{"formula": "BaZrO3", "sg": "Pm-3m", "case": "on the lattice of BaNpO3", "xc": "GGA-PBEsol", "mean distance to the nearest neighbour [Å]": 2.364, "mean distance from the Zr site to its 6 nearest neighbours [Å]": 2.183}